C11b MoSi₂, Si_{Mo} defect; RPBE (remark: not checked against measurements); algebraically smallest eigenvalue of P_ij, the elastic dipole tensor (positive if the crystal expands) -1.3 eV; middle principal value of the elastic dipole tensor P_ij (positive = expands the crystal) 5.6 eV; maximum eigenvalue of the elastic dipole tensor P_ij (positive = expansive) 11.4 eV
rutile GeO2 (space group P42/mnm), F on O's site next to a vacancy of O, in its lowest form at each charge; r2SCAN (remark: not checked against measurements); lowest eigenvalue of the elastic dipole tensor in charge state +1, with the Fermi level at the VBM (positive for lattice expansion) -5.1 eV; middle principal elastic dipole moment at charge +1, Fermi level at VBM (sign convention: positive expands the crystal) 1.3 eV; maximum principal elastic dipole, charge +1, E_F − E_VBM = 0 (positive for expansion) 14.7 eV